r²SCAN+rVV10 predicts that the etch step *Ga + *OH + HCl(g) → *Ga-Cl + H2O(g) (HCl turning OH into H2O) on (10-10) surface of GaN with one OH bonded to each outermost gallium atom and one H to each outermost nitrogen atom (cell area 0.99 nm²) has a length of the new Ga-Cl bond in the product of 2.20 Å.